Relaxed structures from a DFT study of CH2CHCH adsorbed on Ni-terminated δ-Ni2Si(100) (axes b < a < c) precovered with 15.3 Si per nm²

They can include metastable forms and reference structures, such as a clean host or a free molecule. Learned potentials proposed many of the starting structures, and made any amorphous part.

A slab (C3H4Ni48Si40), relaxed in rev-vdW-DF2 with the first 32 atoms held:
95
Lattice="10.2355 0 0 -0.551 10.2207 0 0 0 25" pbc="T T F"
Ni 0.311 1.679 6
Ni 7.85 4.234 6
Ni 5.154 6.789 6
Ni 2.457 9.344 6
Ni 4.737 0.949 6.646
Ni 2.041 3.504 6.646
Ni 9.58 6.059 6.646
Ni 6.883 8.614 6.646
Si 9.008 0.055 6.872
Si 6.311 2.61 6.872
Si 3.615 5.165 6.872
Si 0.918 7.72 6.872
Si 2.542 1.332 7.232
Si -0.155 3.887 7.232
Si 7.384 6.443 7.232
Si 4.687 8.998 7.232
Ni 8.507 2.226 7.459
Ni 5.81 4.782 7.459
Ni 3.114 7.337 7.459
Ni 0.417 9.892 7.459
Ni 6.777 0.401 8.104
Ni 4.081 2.956 8.104
Ni 1.384 5.511 8.104
Ni 8.923 8.067 8.104
Ni 0.762 2.154 8.508
Ni 8.3 4.709 8.508
Ni 5.604 7.264 8.508
Ni 2.907 9.819 8.508
Ni 9.268 0.329 9.154
Ni 6.571 2.884 9.154
Ni 3.874 5.439 9.154
Ni 1.178 7.994 9.154
Si 5.003 1.228 9.31
Si 2.299 3.79 9.293
Si 7.15 8.883 9.29
Si 9.844 6.349 9.378
Si 8.777 2.488 9.723
Si 6.056 5.069 9.725
Si 3.365 7.618 9.69
Si 0.702 10.162 9.697
Ni 2.808 1.614 9.895
Ni 0.108 4.178 9.91
Ni 7.646 6.719 9.935
Ni 4.941 9.268 9.9
Ni 7.247 0.856 10.609
Ni 4.515 3.47 10.621
Ni 1.877 6.049 10.678
Ni 9.446 8.583 10.654
Ni 7.823 4.204 10.984
Ni 0.278 1.562 11.093
Ni 5.008 6.717 11.117
Ni 2.348 9.187 11.191
Ni 6.87 8.561 11.548
Ni 4.697 0.883 11.594
Ni 1.996 3.516 11.566
Ni 9.462 6.022 11.683
Si 6.232 2.524 11.89
Si 8.409 10.217 12.015
Si 2.495 1.328 12.11
Si 10.009 3.805 12.121
Si 3.55 5.097 12.078
Si 0.825 7.622 12.062
Si 4.663 8.904 12.116
Si 7.29 6.41 12.188
Ni 8.416 2.238 12.442
Ni 5.867 4.687 12.494
Ni 0.43 9.977 12.787
Ni 3.163 7.287 12.863
Ni 6.746 0.223 13.103
Ni 3.982 2.895 13.108
Ni 1.188 5.424 13.122
Ni 8.854 8.153 13.113
Si 2.496 9.375 13.652
Si 0.1 1.635 13.785
Si 5.072 6.497 13.854
Si 1.84 3.322 14.103
Si 4.683 0.845 14.16
Si 7.519 3.775 14.172
Si 9.227 5.47 14.239
Si 6.619 8.317 14.166
Si 8.131 1.552 14.729
Si 1.805 7.046 14.693
Si 5.265 4.303 14.78
Si 0.2 8.828 14.753
Si 8.441 7.384 15.296
Si 3.718 2.63 15.513
Si 5.956 10.214 15.53
Si 0.978 5.017 15.594
C 0.057 9.689 16.41
H 1.194 0.365 16.645
C 8.707 7.878 17.132
C 9.497 9.139 17.343
H 9.215 7.022 17.617
H 7.712 7.952 17.604
H 9.413 9.6 18.335

A slab (C3H4Ni48Si40), relaxed in rev-vdW-DF2 with the first 32 atoms held:
95
Lattice="10.2355 0 0 -0.551 10.2207 0 0 0 25" pbc="T T F"
Ni 0.311 1.679 6
Ni 7.85 4.234 6
Ni 5.154 6.789 6
Ni 2.457 9.344 6
Ni 4.737 0.949 6.646
Ni 2.041 3.504 6.646
Ni 9.58 6.059 6.646
Ni 6.883 8.614 6.646
Si 9.008 0.055 6.872
Si 6.311 2.61 6.872
Si 3.615 5.165 6.872
Si 0.918 7.72 6.872
Si 2.542 1.332 7.232
Si -0.155 3.887 7.232
Si 7.384 6.443 7.232
Si 4.687 8.998 7.232
Ni 8.507 2.226 7.459
Ni 5.81 4.782 7.459
Ni 3.114 7.337 7.459
Ni 0.417 9.892 7.459
Ni 6.777 0.401 8.104
Ni 4.081 2.956 8.104
Ni 1.384 5.511 8.104
Ni 8.923 8.067 8.104
Ni 0.762 2.154 8.508
Ni 8.3 4.709 8.508
Ni 5.604 7.264 8.508
Ni 2.907 9.819 8.508
Ni 9.268 0.329 9.154
Ni 6.571 2.884 9.154
Ni 3.874 5.439 9.154
Ni 1.178 7.994 9.154
Si 4.992 1.238 9.287
Si 2.301 3.788 9.338
Si 9.847 6.335 9.298
Si 7.154 8.898 9.307
Si 8.764 2.502 9.727
Si 6.074 5.06 9.683
Si 3.383 7.616 9.718
Si 0.685 10.162 9.688
Ni 2.798 1.619 9.92
Ni 0.1 4.162 9.928
Ni 7.644 6.725 9.899
Ni 4.956 9.286 9.876
Ni 7.236 0.907 10.63
Ni 4.585 3.487 10.681
Ni 1.867 6.046 10.654
Ni 9.441 8.544 10.652
Ni 0.282 1.579 11.039
Ni 7.712 4.139 11.122
Ni 2.357 9.269 11.084
Ni 5.064 6.633 11.15
Ni 4.676 0.988 11.559
Ni 1.917 3.474 11.595
Ni 9.55 5.995 11.554
Ni 6.835 8.556 11.583
Si 8.403 10.166 11.94
Si 3.509 5.066 12.006
Si 2.436 1.268 12.146
Si 6.26 2.538 12.069
Si 7.335 6.332 12.102
Si 0.842 7.651 12.099
Si 4.628 9.035 12.083
Si 9.986 3.829 12.188
Ni 8.588 2.105 12.549
Ni 3.118 7.416 12.641
Ni 0.365 9.894 12.691
Ni 5.817 4.706 12.856
Ni 6.683 0.367 13.096
Ni 3.781 2.904 13.148
Ni 1.29 5.496 13.127
Ni 8.868 7.874 13.115
Si 5.158 6.816 13.583
Si 2.393 9.284 13.822
Si 7.723 3.907 13.86
Si 4.556 0.824 14.067
Si 9.207 5.761 14.148
Si 6.723 8.517 14.108
Si 0.017 1.206 14.296
Si 1.65 3.029 14.403
Si 2.882 6.301 14.607
Si 4.461 4.528 14.713
Si 7.969 1.734 14.812
Si -0.161 9.04 14.875
Si 0.755 4.984 15.385
Si 6.383 0.092 15.505
Si 8.355 7.588 15.543
C 1.628 8.691 15.5
Si 3.685 2.49 15.619
C 2.237 7.375 16.051
H 1.83 9.516 16.212
C 1.347 6.287 16.719
H 3.055 7.661 16.735
H 0.441 6.693 17.202
H 1.928 5.757 17.49

A slab (C3H4Ni48Si40), relaxed in rev-vdW-DF2 with the first 32 atoms held:
95
Lattice="10.2355 0 0 -0.551 10.2207 0 0 0 25" pbc="T T F"
Ni 0.311 1.679 6
Ni 7.85 4.234 6
Ni 5.154 6.789 6
Ni 2.457 9.344 6
Ni 4.737 0.949 6.646
Ni 2.041 3.504 6.646
Ni 9.58 6.059 6.646
Ni 6.883 8.614 6.646
Si 9.008 0.055 6.872
Si 6.311 2.61 6.872
Si 3.615 5.165 6.872
Si 0.918 7.72 6.872
Si 2.542 1.332 7.232
Si -0.155 3.887 7.232
Si 7.384 6.443 7.232
Si 4.687 8.998 7.232
Ni 8.507 2.226 7.459
Ni 5.81 4.782 7.459
Ni 3.114 7.337 7.459
Ni 0.417 9.892 7.459
Ni 6.777 0.401 8.104
Ni 4.081 2.956 8.104
Ni 1.384 5.511 8.104
Ni 8.923 8.067 8.104
Ni 0.762 2.154 8.508
Ni 8.3 4.709 8.508
Ni 5.604 7.264 8.508
Ni 2.907 9.819 8.508
Ni 9.268 0.329 9.154
Ni 6.571 2.884 9.154
Ni 3.874 5.439 9.154
Ni 1.178 7.994 9.154
Si 5.002 1.229 9.31
Si 2.295 3.785 9.289
Si 7.154 8.887 9.293
Si 9.856 6.338 9.379
Si 8.78 2.487 9.725
Si 6.058 5.066 9.723
Si 3.367 7.635 9.697
Si 0.684 10.158 9.691
Ni 2.797 1.6 9.9
Ni 0.108 4.164 9.936
Ni 7.661 6.721 9.91
Ni 4.954 9.278 9.895
Ni 7.267 0.861 10.619
Ni 4.51 3.449 10.609
Ni 1.871 6.064 10.658
Ni 9.436 8.586 10.68
Ni 7.824 4.207 10.982
Ni 0.248 1.532 11.117
Ni 5.04 6.751 11.095
Ni 2.306 9.227 11.189
Ni 1.99 3.491 11.546
Ni 4.673 0.905 11.593
Ni 6.9 8.569 11.566
Ni 9.556 5.939 11.684
Si 6.231 2.525 11.885
Si 3.562 5.115 12.013
Si 2.448 1.307 12.116
Si 7.314 6.365 12.12
Si 0.829 7.623 12.071
Si 4.687 8.951 12.111
Si 8.393 10.208 12.076
Si -0.178 3.792 12.192
Ni 5.832 4.69 12.44
Ni 8.41 2.279 12.491
Ni 3.201 7.357 12.799
Ni 0.363 9.941 12.863
Ni 6.723 0.3 13.106
Ni 3.9 2.92 13.103
Ni 1.487 5.448 13.122
Ni 8.852 7.865 13.124
Si 2.487 9.395 13.64
Si 5.134 6.575 13.77
Si 0.023 1.582 13.855
Si 6.719 8.404 14.103
Si 4.639 0.892 14.156
Si 1.753 3.224 14.181
Si 7.414 3.876 14.171
Si 9.013 5.676 14.237
Si 5.158 4.364 14.72
Si 0.196 8.571 14.697
Si 8.058 1.654 14.777
Si 2.066 7.088 14.769
Si 0.74 5.011 15.302
Si 6.471 0.019 15.512
Si 3.689 2.66 15.533
Si 8.452 7.63 15.598
H 3.954 6.722 16.408
C 2.916 7.097 16.489
H 3.003 8.138 16.849
C 1.204 5.356 17.082
C 2.138 6.254 17.449
H 0.701 4.761 17.852
H 2.37 6.378 18.515

A slab (C3H4Ni48Si40), relaxed in rev-vdW-DF2 with the first 32 atoms held:
95
Lattice="10.2355 0 0 -0.551 10.2207 0 0 0 25" pbc="T T F"
Ni 0.311 1.679 6
Ni 7.85 4.234 6
Ni 5.154 6.789 6
Ni 2.457 9.344 6
Ni 4.737 0.949 6.646
Ni 2.041 3.504 6.646
Ni 9.58 6.059 6.646
Ni 6.883 8.614 6.646
Si 9.008 0.055 6.872
Si 6.311 2.61 6.872
Si 3.615 5.165 6.872
Si 0.918 7.72 6.872
Si 2.542 1.332 7.232
Si -0.155 3.887 7.232
Si 7.384 6.443 7.232
Si 4.687 8.998 7.232
Ni 8.507 2.226 7.459
Ni 5.81 4.782 7.459
Ni 3.114 7.337 7.459
Ni 0.417 9.892 7.459
Ni 6.777 0.401 8.104
Ni 4.081 2.956 8.104
Ni 1.384 5.511 8.104
Ni 8.923 8.067 8.104
Ni 0.762 2.154 8.508
Ni 8.3 4.709 8.508
Ni 5.604 7.264 8.508
Ni 2.907 9.819 8.508
Ni 9.268 0.329 9.154
Ni 6.571 2.884 9.154
Ni 3.874 5.439 9.154
Ni 1.178 7.994 9.154
Si 4.991 1.233 9.293
Si 2.291 3.775 9.279
Si 7.164 8.897 9.342
Si 9.851 6.353 9.39
Si 0.683 10.162 9.644
Si 6.085 5.064 9.681
Si 3.34 7.643 9.749
Si 8.785 2.467 9.776
Ni 2.788 1.6 9.932
Ni 0.089 4.164 9.929
Ni 7.67 6.739 9.922
Ni 4.95 9.279 9.879
Ni 7.232 0.846 10.601
Ni 4.57 3.446 10.624
Ni 1.791 6.049 10.618
Ni 9.515 8.61 10.762
Ni 7.781 4.21 11.025
Ni 5.118 6.73 11.008
Ni 0.323 1.415 11.172
Ni 2.212 9.329 11.172
Ni 1.961 3.46 11.51
Ni 4.668 1.042 11.573
Ni 6.809 8.567 11.624
Ni 9.585 5.944 11.707
Si 3.55 5.101 11.846
Si 6.29 2.607 12.003
Si 7.366 6.319 12.11
Si 4.577 9.114 12.096
Si 8.403 10.134 12.111
Si 2.445 1.278 12.206
Si -0.18 3.782 12.207
Si 0.82 7.631 12.235
Ni 8.508 2.156 12.346
Ni 3.129 7.401 12.438
Ni 5.769 4.753 12.609
Ni 6.677 0.445 13.075
Ni 1.533 5.426 13.086
Ni 3.772 2.987 13.156
Ni 8.787 7.876 13.172
Ni 0.415 9.87 13.171
Si 5.182 6.876 13.404
Si -0.075 1.617 13.934
Si 2.537 9.197 13.935
Si 4.544 0.874 14.078
Si 6.638 8.605 14.11
Si 1.629 3.251 14.341
Si 8.909 5.795 14.305
Si 7.089 4.194 14.446
Si 3.065 6.362 14.542
Si 7.869 1.922 14.633
Si 4.731 4.51 14.847
Si -0.104 8.602 14.973
Si 0.723 5.209 15.257
Si 6.415 0.253 15.503
C 2.631 7.984 15.459
Si 3.582 2.552 15.575
Si 8.125 7.669 15.661
C 1.27 7.861 16.144
H 3.441 8.31 16.138
C 1.031 6.437 16.711
H 1.22 8.578 16.991
H 1.881 6.136 17.348
H 0.121 6.397 17.332

A slab (C3H4Ni48Si40), relaxed in rev-vdW-DF2 with the first 32 atoms held:
95
Lattice="10.2355 0 0 -0.551 10.2207 0 0 0 25" pbc="T T F"
Ni 0.311 1.679 6
Ni 7.85 4.234 6
Ni 5.154 6.789 6
Ni 2.457 9.344 6
Ni 4.737 0.949 6.646
Ni 2.041 3.504 6.646
Ni 9.58 6.059 6.646
Ni 6.883 8.614 6.646
Si 9.008 0.055 6.872
Si 6.311 2.61 6.872
Si 3.615 5.165 6.872
Si 0.918 7.72 6.872
Si 2.542 1.332 7.232
Si -0.155 3.887 7.232
Si 7.384 6.443 7.232
Si 4.687 8.998 7.232
Ni 8.507 2.226 7.459
Ni 5.81 4.782 7.459
Ni 3.114 7.337 7.459
Ni 0.417 9.892 7.459
Ni 6.777 0.401 8.104
Ni 4.081 2.956 8.104
Ni 1.384 5.511 8.104
Ni 8.923 8.067 8.104
Ni 0.762 2.154 8.508
Ni 8.3 4.709 8.508
Ni 5.604 7.264 8.508
Ni 2.907 9.819 8.508
Ni 9.268 0.329 9.154
Ni 6.571 2.884 9.154
Ni 3.874 5.439 9.154
Ni 1.178 7.994 9.154
Si 5.003 1.228 9.329
Si 2.304 3.783 9.292
Si 9.845 6.34 9.308
Si 7.147 8.892 9.293
Si 8.779 2.481 9.733
Si 6.05 5.067 9.733
Si 3.368 7.62 9.693
Si 0.687 10.162 9.693
Ni 2.8 1.599 9.913
Ni 0.113 4.166 9.904
Ni 7.647 6.724 9.905
Ni 4.938 9.268 9.917
Ni 7.258 0.857 10.617
Ni 4.51 3.462 10.618
Ni 1.897 6.043 10.676
Ni 9.427 8.607 10.674
Ni 7.818 4.201 10.993
Ni 0.254 1.526 11.134
Ni 5.003 6.723 11.136
Ni 2.332 9.213 11.165
Ni 1.996 3.484 11.545
Ni 6.866 8.566 11.546
Ni 4.672 0.877 11.612
Ni 9.529 6.005 11.555
Si 6.222 2.516 11.901
Si 0.836 7.635 12.044
Si 2.451 1.295 12.141
Si -0.201 3.824 12.139
Si 3.528 5.091 12.096
Si 7.325 6.393 12.142
Si 4.656 8.902 12.146
Si 8.388 10.184 12.093
Ni 8.424 2.26 12.455
Ni 5.85 4.702 12.46
Ni 3.144 7.287 12.879
Ni 0.367 9.924 12.874
Ni 6.733 0.261 13.104
Ni 3.947 2.902 13.104
Ni 1.242 5.439 13.091
Ni 8.86 7.924 13.093
Si 2.476 9.362 13.612
Si 0.09 1.618 13.837
Si 5.1 6.57 13.844
Si 1.794 3.348 14.139
Si 7.551 3.913 14.087
Si 9.229 5.676 14.141
Si 6.745 8.357 14.149
Si 4.644 0.846 14.157
Si 8.096 1.645 14.725
Si 5.26 4.346 14.729
Si 2.033 7.152 14.984
Si 0.287 8.836 14.983
Si 6.516 0.026 15.521
Si 3.731 2.68 15.513
Si 0.906 5.125 15.524
Si 8.585 7.554 15.517
H 1.79 0.605 16.299
C 2.875 7.994 16.453
C 1.024 9.761 16.514
H 3.795 7.613 16.912
C 2.288 9.083 16.995
H 0.275 9.774 17.327
H 2.754 9.551 17.874

A slab (Ni48Si40), relaxed in rev-vdW-DF2 with the first 32 atoms held:
88
Lattice="10.2355 0 0 -0.551 10.2207 0 0 0 25" pbc="T T F"
Ni 0.311 1.679 6
Ni 7.85 4.234 6
Ni 5.154 6.789 6
Ni 2.457 9.344 6
Ni 4.737 0.949 6.646
Ni 2.041 3.504 6.646
Ni 9.58 6.059 6.646
Ni 6.883 8.614 6.646
Si 9.008 0.055 6.872
Si 6.311 2.61 6.872
Si 3.615 5.165 6.872
Si 0.918 7.72 6.872
Si 2.542 1.332 7.232
Si -0.155 3.887 7.232
Si 7.384 6.443 7.232
Si 4.687 8.998 7.232
Ni 8.507 2.226 7.459
Ni 5.81 4.782 7.459
Ni 3.114 7.337 7.459
Ni 0.417 9.892 7.459
Ni 6.777 0.401 8.104
Ni 4.081 2.956 8.104
Ni 1.384 5.511 8.104
Ni 8.923 8.067 8.104
Ni 0.762 2.154 8.508
Ni 8.3 4.709 8.508
Ni 5.604 7.264 8.508
Ni 2.907 9.819 8.508
Ni 9.268 0.329 9.154
Ni 6.571 2.884 9.154
Ni 3.874 5.439 9.154
Ni 1.178 7.994 9.154
Si 4.998 1.231 9.284
Si 2.313 3.791 9.337
Si 9.848 6.334 9.284
Si 7.148 8.894 9.311
Si 8.748 2.514 9.726
Si 6.058 5.071 9.699
Si 3.389 7.6 9.699
Si 0.691 10.148 9.726
Ni 2.808 1.617 9.898
Ni 0.116 4.168 9.898
Ni 7.639 6.713 9.9
Ni 4.944 9.267 9.9
Ni 7.207 0.902 10.615
Ni 9.4 8.522 10.614
Ni 4.568 3.52 10.691
Ni 1.92 6.029 10.691
Ni 0.27 1.635 10.989
Ni 7.69 4.157 11.137
Ni 2.39 9.181 11.137
Ni 4.986 6.612 11.235
Ni 4.681 0.92 11.534
Ni 9.554 6.001 11.535
Ni 1.964 3.422 11.598
Ni 6.808 8.535 11.583
Si 8.357 10.169 11.902
Si 2.468 1.226 12.114
Si 6.223 2.525 12.069
Si 9.979 3.807 12.114
Si 7.347 6.351 12.119
Si 0.838 7.627 12.068
Si 4.599 8.956 12.12
Si 3.492 5.036 12.169
Ni 8.538 2.12 12.479
Ni 0.31 9.916 12.478
Ni 5.857 4.73 12.87
Ni 3.059 7.381 12.869
Ni 6.644 0.332 13.093
Ni 3.927 2.79 13.095
Ni 1.227 5.345 13.096
Ni 8.86 7.929 13.093
Si 5.174 6.811 13.684
Si 7.788 3.973 13.849
Si 2.2 9.269 13.847
Si 4.502 0.726 14.131
Si 9.37 5.812 14.13
Si -0.022 1.326 14.156
Si 1.673 3.116 14.17
Si 6.796 8.523 14.161
Si 4.538 4.421 14.699
Si 2.822 6.05 14.699
Si 7.931 1.765 14.757
Si -0.011 9.291 14.755
Si 6.404 0.091 15.519
Si 8.634 7.678 15.519
Si 3.583 2.45 15.567
Si 0.905 4.991 15.567
